DFT results

formula	symmetry	theory	remark	result
Ru$_{2}$RhAg	No. 47	PET-OMAD-S (machine-learned potential)	without LO-TO splitting	maximum zone-center phonon frequency (no LO-TO splitting) 228 cm⁻¹
Tl$_{2}$HfCl$_{2}$Br$_{4}$	No. 12	rev-vdW-DF2	-	computed band gap E$_{g}$ 3.1 eV
HfTa$_{3}$P$_{4}$	No. 221	PET-OMAD-S (machine-learned potential)	without LO-TO splitting	maximum zone-center phonon frequency (no LO-TO splitting) 382 cm⁻¹
Hf$_{2}$PbGeO$_{8}$	No. 65	MGGAC	-	computed direct band gap 1.872 eV